- trigonal Ga2AlP2As (P3m1): r2SCAN calculated maximum gap around the Fermi energy 1.638 eV, calculated occupied-unoccupied gap 1.638 eV
- Li4CuNBr2 (Immm), (100) surface, 3.6 Å film: WC (remark: doubtful: it includes the strain energy of another functional's geometry) surface formation energy 0.77 J m⁻²